[HISS] alpha-quartz SiO2 (P3221), P on Si's site next to Sn on Si's site, net spin 1 μB at charge 0 and 0 μB at charge -1, in a metastable form at charge 0 (remark: one vibration describes it poorly; such values missed their lab check): dimensionless Huang–Rhys coupling constant S for the defect relaxing in charge state 0 from its charge -1 geometry = 57, energy of the effective phonon mode at charge 0, 1D configuration coordinate for the 0/-1 transition = 27 meV, dimensionless Huang–Rhys coupling constant S for the defect relaxing in charge state -1 from its charge 0 geometry = 66, energy of the effective phonon mode at charge -1, 1D configuration coordinate for the 0/-1 transition = 25 meV, FWHM at 0 K of the luminescence from electron capture by a centre of charge 0 = 0.54 eV, emission bandwidth at 0 K for hole capture by a center of charge -1 = 0.53 eV